DFT results

Crystal & Space group & Functional & Density-of-states mass of the electrons [mₑ] & Density-of-states mass of the holes [mₑ] & Electrons' least distance to the next band, among the states near their edge [eV] & Electron mass in the lightest direction [mₑ] & Electron mass in the heaviest direction [mₑ] & Distance from the electrons' edge to the other spin's [eV] \\
\hline
LiMgGaO3 & Cmc21 & r²SCAN+rVV10 & 0.38 & 4.44 & 2.04 & 0.34 & 0.42 & 0.00 \\